Simulation summary

* non-crystalline In–Ga–Zn oxide with [In]:[Ga]:[Zn] = 1:3:6, Zn atom (neighbours O at 1.94, 2.00 and 2.03 Å; nearest metal Zn at 2.84 Å; 1.81 Å from the defect) with the most spin in its sphere at an O vacancy (charge +1; the missing O was bonded to 4 Zn; nearest metals Zn at 1.8 Å, Zn at 2.1 Å, Zn at 2.7 Å, Zn at 2.8 Å and Ga at 3.5 Å): LAK on r2SCAN geometries (remark: not checked against measurements; a learned potential made the glass; the isotropic part lacks core polarization; this form is never the stable one in HSE06) contact hyperfine coupling to the Zn-67 nucleus 359 MHz, ⁶⁷Zn HFC tensor principal value of least magnitude 348 MHz, intermediate-magnitude principal value of the ⁶⁷Zn hyperfine tensor 349 MHz, principal value of A(⁶⁷Zn) with the largest magnitude 380 MHz
* second transition state in the aqueous cleavage of the Y-O bond of Y(OH)2(H2O)-OSi(OH)3 (a cluster model of a silicate of Y) by F⁻, 3 further explicit waters, etchant at 1 mol/L, a path on which the metal first binds the new group; at this point: 2 H transfers: B3LYP-D4/C-PCM distance between the central Y and the leaving O 2.482 angstrom, unsigned wavenumber of the imaginary mode 775 cm^-1
* second intermediate in the aqueous cleavage of the Ge-Ge bond of Ge(GeH3)(OH)2-GeH3 (a cluster model of germanium) by OH⁻, 3 further explicit waters, etchant at 1 mol/L, associative path; at this point: with the bond broken and a new group on the center: B3LYP-D4/C-PCM Ge(central)–Ge(leaving) bond length 4.211 angstrom
* amorphous SiO2 surface bearing 4.1 OH groups per nm², reaction O-H* + AlMe3 → O-AlMe2* + CH4 (AlMe3 = trimethylaluminium) at a full inhibitor layer of acetic acid (bound by AcOH + OH* → C2H3O2* + H2O; 3.4 per nm²), supercell area of 1.45 nm²: ωB97M-V//r2SCAN+rVV10 (remark: not checked against measurements; one patch of a glass that a learned potential made; the slab has a lower form) transition-state level, with the zero of energy at the separated reactants -0.05 eV, activation energy from the adsorbed state 1.18 eV, inhibitor-induced shift in transition-state energy (inhibited minus uninhibited surface, each at its best site) 0.67 eV, ΔE_rxn (separated reactants → adsorbed products) -2.67 eV, ΔE_rxn (separated reactants → separated products) -2.48 eV
* a parallel bilayer of BN in Ab Ab stacking, at -4% biaxial strain, sites lettered from the bottom, anions in capitals: r2SCAN+rVV10 (remark: not checked against measurements) energy relative to Ab Bc stacking 24.75 meV per unit cell, distance from the top atomic plane of the lower layer to the bottom atomic plane of the upper layer 3.530 angstrom
* dissociative ionization of gaseous GeCl2(C2H4) into GeCl(C2H4) + Cl⁺ + 2 e⁻ by electron impact: CCSD(T)//ωB97X-D3(BJ) (remark: not checked against measurements) 0 K thermochemical limit for the reaction 16.55 eV
* CH3 adsorbate on γ-phase TiAl(110) with Al termination: rev-vdW-DF2 (remark: this method missed its lab check) adsorbate binding energy (negative = attractive) -1.87 eV, formation energy with CH4(g) and H2(g) as reference states 0.59 eV
* PF2* → PF* + F* on the Si-terminated (10-11) surface of hexagonal MoSi2: harmonic transition-state theory on rev-vdW-DF2 (remark: this method missed its lab check on barriers; the surface itself rearranges) log10(k_1/s⁻¹), forward step, T = 200 °C 6.1, log10(k_1/s⁻¹), forward step, T = 300 °C 7.3, log10(k_1/s⁻¹), forward step, T = 400 °C 8.1, log10 of the reverse rate coefficient in s⁻¹ per surface site at 300 °C, for unit coverages of the reacting species 3.5